Compound	Symmetry	Method	net spin moment [Bohr magnetons per atom]
tetragonal Tl4BaV2O8	P42/mnm	r2SCAN+rVV10	0.00
rhombohedral LiMgIrAl	R-3m	r2SCAN	0.00
tetragonal Rb2Po2O5	I-4m2	r2SCAN+rVV10	0.00
ThNbB4	Cmmm	r2SCAN	0.00
cubic antimony telluroiodide (SbTeI)	F-43m	r2SCAN+rVV10	0.00
hexagonal Rh2Te3	P6322	r2SCAN	0.00
triclinic Li3Sn2Cl7	P1	r2SCAN+rVV10	0.00
rhombohedral CsY(CO3)2	R-3m	HSE06	0.00
monoclinic Zn(ClO2)2	C2	r2SCAN	0.00
cubic Li3VS4	P-43m	r2SCAN	0.00
RbIBrCl	Cm	r2SCAN+rVV10	0.00
tetragonal LiIn3Bi	P4mm	r2SCAN+rVV10	0.00